Simulation summary

Compound & Space group & System & Functional & Remark & Result \\
\hline
amorphous 10:1:1 indium-gallium-zinc oxide & - & O atom (neighbours Ga at 1.87 Å (which has 4 O), In at 2.11 Å (4 O), In at 2.15 Å (5 O); 2.5 Å from the defect) at an O vacancy (charge 0; the missing O was bonded to 3 In; nearest metals In at 1.8 Å, In at 2.3 Å, In at 2.3 Å, In at 3.1 Å and In at 3.6 Å) & r2SCAN ΔSCF & not checked against measurements; a learned potential made the glass; it may ionize in a larger cell & XPS chemical shift ΔE$_b$ of the O 1s level relative to its mean in the defect-free film 0.37 eV \\
ordered Hf$_{0.5}$Zr$_{0.5}$O$_2$ & Pc & defect pair of W substituting for Hf and a vacant Zr site, polar orthorhombic phase, Hf and Zr in alternate (001) planes, charge -2, atom: O with 1 W at 1.78 Å and 1 Zr at 2.25 Å, 1.8 Å from the defect & PBEsol ΔSCF on r2SCAN geometries & such values missed their lab check & oxygen 1s core-electron binding energy minus its value at the same site in the defect-free lattice 0.39 eV; O 1s binding energy minus its site-averaged value in the defect-free lattice 0.17 eV \\
monoclinic Ga$_2$O$_3$ & - & Be substituting for Ga, charge -1, on the Ga site with 4 O at 1.84 to 1.87 Å, atom: O with 1 Be at 1.68 Å and 2 Ga at 1.92 Å, 1.7 Å from the defect & PBEsol ΔSCF on r2SCAN geometries & such values missed their lab check & oxygen 1s core-electron binding energy minus its value at the same site in the defect-free lattice -0.91 eV; O 1s binding energy minus its site-averaged value in the defect-free lattice -1.13 eV \\
amorphous In-Ga-Zn oxide (In:Ga:Zn = 1:3:2) & - & O atom (of a hydroxyl; neighbours Ga at 1.83 Å (which has 4 O), Zn at 2.19 Å (3 O); H at 0.979 Å; 0.98 Å from the defect) at interstitial H (charge -1; as a hydroxyl; nearest metals Ga at 2.3 Å, Zn at 2.5 Å, Ga at 2.8 Å, Zn at 2.8 Å and Ga at 2.9 Å) & r2SCAN ΔSCF & a learned potential made the glass; metals trap two of the electrons, and in HSE06 such forms are almost never as stable as charge +1; without the cell's charged background, about 0.2 eV higher per unit of positive charge & XPS chemical shift ΔE$_b$ of the O 1s level relative to its mean in the defect-free film 1.25 eV \\
amorphous InGaZnO$_4$ with a low mass density of 4.75 g cm⁻³ & - & O atom (neighbours In at 2.06 Å (which has 4 O), In at 2.16 Å (5 O), Zn at 2.16 Å (4 O), In at 2.34 Å (6 O); 2.42 Å from the defect) at an O vacancy (charge +2; the missing O was bonded to 2 In and 2 Zn; nearest metals Zn at 1.9 Å, Zn at 2.3 Å, In at 2.3 Å, In at 3.0 Å and Zn at 3.3 Å) & r2SCAN ΔSCF & not checked against measurements; a learned potential made the glass; the structure isn't a minimum in HSE06; includes a lasting rearrangement of the glass; without the cell's charged background, about 0.2 eV higher per unit of positive charge & XPS chemical shift ΔE$_b$ of the O 1s level relative to its mean in the defect-free film -0.04 eV \\
monoclinic HfO$_2$(001)/amorphous SiO$_2$ stack & - & O atom (bonded to 1 H at 0.96 Å and 1 Si at 1.64 Å with an angle of 112°; bonded to the added H; 2.0 Å into the amorphous SiO2 from the interface) at interstitial H (charge +1; 2.2 Å into the amorphous SiO2 from the interface) in a stack & r2SCAN ΔSCF on HSE06 geometries & atoms' shifts narrowly missed their lab check; one small model of the interface; includes a wider rearrangement of the stack; includes this model's interface dipole & O 1s core-electron binding energy (CEBE) minus its mean inside the monoclinic HfO$_2$ without the defect 2.18 eV \\
HfO$_2$/SiO$_2$ on a (110)-oriented silicon substrate & - & O atom (bonded to 1 H at 0.97 Å and 2 Hf at 2.08 to 2.10 Å; bonded to the added H; 1.6 Å into the amorphous HfO2 from the SiO2/HfO2 interface nearest the channel's lower face) at interstitial H (charge +1; 1.0 Å into the amorphous HfO2 from the SiO2/HfO2 interface nearest the channel's lower face) in a stack & PBEsol ΔSCF on HSE06 geometries & atoms' shifts narrowly missed their lab check; one small model of the interface; includes this model's interface dipole & O 1s core-level shift relative to the mean binding energy inside the defect-free amorphous SiO$_2$ on the channel's upper face 0.43 eV; initial-state part of the O 1s shift (relative to the mean line inside the amorphous SiO2 on the channel's upper face without the defect) 0.78 eV; final-state (screening) part of the O 1s shift (relative to the mean line inside the amorphous SiO2 on the channel's upper face without the defect) -0.35 eV \\
amorphous gallium-zinc oxide (1:2 Ga:Zn) & - & O atom (neighbours Ga at 1.86 Å (which has 4 O), Zn at 2.01 Å (3 O), Zn at 2.05 Å (4 O), Zn at 2.15 Å (4 O); 2.57 Å from the defect) at an O vacancy holding one H (charge -1; as H on metal; the missing O was bonded to 1 Ga and 3 Zn; nearest metals Zn at 1.5 Å, Zn at 1.6 Å, Zn at 1.8 Å, Zn at 2.0 Å and Zn at 3.3 Å) & r2SCAN ΔSCF & not checked against measurements; a learned potential made the glass; metals trap two of the electrons, and in HSE06 such forms are almost never as stable as charge +1; without the cell's charged background, about 0.2 eV higher per unit of positive charge & XPS chemical shift ΔE$_b$ of the O 1s level relative to its mean in the defect-free film 0.15 eV \\
alpha-Al$_2$O$_3$ & - & Si substituting for Al, charge +1, atom: O with 1 Si at 1.76 Å and 3 Al at 1.90 to 2.10 Å, 1.8 Å from the defect & r2SCAN ΔSCF & such values missed their lab check & O 1s core-level shift relative to the perfect crystal 0.83 eV; initial-state term of ΔE$_B$(O 1s) (defective minus perfect crystal) 0.95 eV; screening contribution to the O 1s binding-energy shift with respect to the pristine crystal -0.12 eV \\
monoclinic HfO2(001) between TaN(001) electrodes & - & O atom (bonded to 4 Hf at 2.16 to 2.30 Å; 4.6 Å into the monoclinic HfO2(001) from the electrode's outer plane) in a stack & LAK ΔSCF on r2SCAN geometries & atoms' shifts narrowly missed their lab check; one small model of the interface; the stack has a lower, rebuilt form; the shift's zero is unsure by a few tenths of an eV & ΔE$_B$(O 1s) relative to the m-HfO$_2$(001) average taken 3–5.5 Å from the metal electrode -0.08 eV \\
hexagonal La2O3 & P-3m1 & vacancy of La next to a vacancy of O, charge -1, on the O site with 4 La at 2.37 to 2.45 Å, atom: O with 3 La at 2.28 to 2.33 Å, 2.5 Å from the defect & PBEsol ΔSCF on r2SCAN geometries & such values missed their lab check & oxygen 1s core-electron binding energy minus its value at the same site in the defect-free lattice -0.52 eV; O 1s binding energy minus its site-averaged value in the defect-free lattice -0.39 eV \\
Ir(111) surface with a 1/4 ML (2×2) oxygen overlayer in fcc hollow sites & - & O atom (bonded to C, and to Ir of the surface) of intact adsorbed acetone, surface coverage 0.98 nm⁻² & PBEsol ΔSCF on r2SCAN+rVV10 geometries & not checked against measurements & core-level O 1s binding-energy shift (relative to O bonded to C in gaseous acetone, after adding the adsorbate-free surface's work function) -0.14 eV \\